Computed values

Task: estimate the r2SCAN+rVV10 result for a triclinic As15Te2S16Br15(10-2) slab (space group P1) (remark: may be polar).
Answer: γ_surf 0.23 J/m^2

Q: What does r2SCAN+U give for a tetragonal MnLa2O4(100) slab (space group P4_2/ncm)?
A: The γ_surf is 0.84 J/m^2.

Task: estimate the r²SCAN result for the (010) surface of InAl3N4 (space group Pmn21).
Answer: γ_surf 1.96 J/m^2

Q: What does r²SCAN give for a monoclinic Zn8Pt3Ta19(20-1) slab (space group Cm)?
A: The γ_surf is 2.40 J/m^2.

Q: What does r2SCAN+rVV10 give for the (105) facet of tetragonal ThTe (thorium monotelluride) (space group I4_1md)?
A: The γ_surf is 1.10 J/m^2.

Task: estimate the r²SCAN result for an orthorhombic ZnCu2GeSe2S2(010) slab (space group Pmn2_1).
Answer: γ_surf 0.21 J/m^2

Task: estimate the r2SCAN+rVV10 result for a beta-molybdenum digermanide(001) slab.
Answer: γ_surf 1.84 J/m^2

Task: estimate the r²SCAN result for the (023) surface of Hf3GeSi5 (space group Cmcm).
Answer: γ_surf 1.34 J/m^2

Q: What does r²SCAN give for a rhombohedral Ag14Pd3Ca2(11-23) slab (space group R-3m)?
A: The γ_surf is 1.03 J/m^2.

Task: estimate the r²SCAN result for an orthorhombic Sn2Zr(001) slab (space group Cmcm).
Answer: γ_surf 0.90 J/m^2

Task: estimate the r2SCAN+rVV10 result for a trigonal Si5C5H2(11-20) slab (space group P3m1).
Answer: γ_surf 2.83 J/m^2

Q: What does r²SCAN give for a cubic SnInPt(331) slab (space group F-43m)?
A: The γ_surf is 0.89 J/m^2.

Q: What does r²SCAN give for a tetragonal Pt3IrSi2(114) slab (space group I-42d)?
A: The γ_surf is 2.18 J/m^2.

Task: estimate the r2SCAN+D4 result for a monoclinic Ta2Te3(001) slab (space group C2/m).
Answer: γ_surf 0.14 J/m^2

Q: What does r²SCAN give for the (10-10) surface of MnMoN2 (space group P63/mmc)?
A: The γ_surf is 2.18 J/m^2.

Q: What does r²SCAN give for a monoclinic Sn8InLi6Br24(110) slab (space group C2)?
A: The γ_surf is 0.07 J/m^2.

Task: estimate the r²SCAN result for an orthorhombic Ti3Ba2O8(111) slab (space group Cmmm).
Answer: γ_surf 0.81 J/m^2

Task: estimate the r2SCAN+rVV10 result for the (010) surface of Cs2Te2 (space group Pbam).
Answer: γ_surf 0.22 J/m^2

Task: estimate the r²SCAN result for a cubic NiSc(111) slab (space group Pm-3m) (nonmagnetic calculation).
Answer: γ_surf 1.66 J/m^2

Task: estimate the r²SCAN result for the (12-1) surface of Cs2TiW2TeO12 (space group C2/m).
Answer: γ_surf 0.77 J/m^2

Task: estimate the r2SCAN+rVV10 result for a rhombohedral GeNb4Se8(0001) slab (space group R3m).
Answer: γ_surf 0.24 J/m^2

Task: estimate the r²SCAN result for the (001) surface of K3Sc8S12 (space group P2/m).
Answer: γ_surf 0.25 J/m^2

Task: estimate the r2SCAN+rVV10 result for the (10-13) surface of RbLa3In2Te3 (space group P3m1).
Answer: γ_surf 0.60 J/m^2

Q: What does r2SCAN+U+rVV10 give for a monoclinic Cu13O7(001) slab (space group C2/m)?
A: The γ_surf is 0.49 J/m^2.